At the DFT (PBEsol) level, alpha-CuInSe2 (at 3 GPa) shows a lattice constant a of 5.683 Å, a lattice constant c of 11.45 Å, a density of 6.040 g/cm³, a mean distance to the nearest neighbour of 2.416 Å, a shortest distance from Cu to its first shell of neighbours of 2.359 Å and a longest distance from Cu to its first shell of neighbours of 2.359 Å. In experiments on CuInSe2 (chalcopyrite, I-42d) at ambient pressure, a = 5.782, c = 11.564 Å and the density is 5.77 g/cm³. At the r²SCAN+D3(BJ) level, Sn4S7Se (P3m1, no. 156) shows a volume of 23 Å³ per atom.